Simulation summary

CuV2 (P2_1/m) | DFT-r2SCAN | bulk modulus 161 GPa
perovskite LuLaO3 | r2SCAN+rVV10 | bulk modulus 159 GPa
Sr2Pd3As3 (Immm) | DFT-r2SCAN | bulk modulus 84 GPa
CaSb2H2F14 (P2_1/c) | DFT-r2SCAN | bulk modulus 20 GPa